Calculated properties

PBEsol predicts that LiVS2 (space group R3m) has a computed least direct gap of 0.97 eV.